Computed values

formula & symmetry & system & functional & surface energy [J/m²] \\
\hline
(012) Pd6Ag5Sb surface & Immm & - & r²SCAN & 1.29 \\
(110) Tb2AgSi3 surface & Fmmm & - & r²SCAN & 1.23 \\
C54 TiGe2 & Fddd & (131) surface & LDA & 1.61 \\
(321) Tc5Si3 surface & I4/mcm & - & r²SCAN & 2.43 \\
(011) Sc4SiTe3 surface & P2/c & - & r²SCAN & 0.70 \\
(10-1) CaLaCoNbO6 surface & Pc & - & r²SCAN & 1.28 \\
(31-1) Co3In2O8 surface & C2/m & - & r²SCAN & 1.22 \\
(100) Sc5Si4 surface & Pnma & - & GGA-PBEsol & 1.47 \\
(11-1) Al2Si2O7 surface & C2/c & - & r2SCAN+rVV10 & 1.26 \\
SrAu2Al5 & Immm & (100) surface & r²SCAN & 1.04 \\
(011) Ca3Ir surface & Pnma & - & r²SCAN & 0.66 \\
(102) chalcopyrite MgSnSb2 surface & - & - & r2SCAN+rVV10 & 0.62 \\